DFT results

Q: What does LDA on rescaled PBEsol geometries give for the open step along [1-100] on the (0001) surface of Co in P63/mmc (unreconstructed, one layer high) (remark: the same calculation in r2SCAN+rVV10 missed its lab check)?
A: The step energy per length relative to the close-packed steps (A and B alternating) is 1.11 and the isolated-ledge energy per unit length extrapolated from vicinal surfaces with 2.5–6.1 Å wide terraces is 228.4 meV/Å.

Q: What does DFT-PBEsol give for the A step (close-packed, with a square microfacet) on the (111) surface of Ni in Fm-3m (unreconstructed, one layer high) (remark: the same calculation in r2SCAN+rVV10 missed its lab check)?
A: The E_step/E_step(B) (energies per length, close-packed B step with a triangular microfacet) is 1.07 and the isolated-ledge energy per unit length extrapolated from vicinal surfaces with 5.7–12.0 Å wide terraces is 180.3 meV/Å.